Benchmark for Co4Zr4Ge7 (I4/mmm)

Lattice constant c: expt.: 5.229 Å (V-phase) | calculated: DFT-PBE 5.245 Å
Lattice constant a: expt.: 13.228 Å (V-phase) | calculated: DFT-PBE 13.27 Å